HSE06//r2SCAN+rVV10 gives the initially bare (1-102) surface of α-Al2O3 after O → 2 Cl exchange at 0.8 O sites per nm² (1.22 nm² cell) a shift of the vacuum level from the unmodified surface (against the potential deep in the slab) of 0.87 eV.
rev-vdW-DF2//r2SCAN+rVV10 predicts that Ge(100)-(2×1), with one Cl on each dimer atom, after replacing 6.3 Cl per nm² by F (1.28 nm² cell) (remark: r2SCAN+rVV10 missed its lab check on level shifts) has a shift of the vacuum level from the unmodified surface (against the potential deep in the slab) of 0.82 eV.
r2SCAN+rVV10 predicts that H-passivated Si(111) slab, one H per top Si atom, with 1.7 HCl per square nanometre adsorbed on it (1.15 nm² cell) (remark: a rebuilt layer, which a real surface needn't reach; this method missed its lab check on level shifts) has a shift of the vacuum level from the unmodified surface (against the potential deep in the slab) of 0.27 eV.
r2SCAN+rVV10 gives β-Si3N4(0001) with 6.0 F and 6.0 NH per nm², after adsorbing 4.0 HF per nm² (1.50 nm² cell) (remark: a rebuilt layer, which a real surface needn't reach) a shift of the vacuum level from the unmodified surface (against the potential deep in the slab) of -0.30 eV.
RPBE//r2SCAN+rVV10 gives α-quartz SiO2(0001) with 9.7 F per nm², after adsorbing 2.8 HF per nm² (1.44 nm² cell) (remark: a rebuilt layer, which a real surface needn't reach) a shift of the vacuum level from the unmodified surface (against the potential deep in the slab) of 0.01 eV.
r2SCAN+rVV10 gives an initially clean TiO2-ended tetragonal SrTiO3(001) slab in which 7.4 O nm⁻² have each been replaced by 2 Cl (1.21 nm² cell) (remark: a rebuilt layer, which a real surface needn't reach) a shift of the vacuum level from the unmodified surface (against the potential deep in the slab) of 1.19 eV.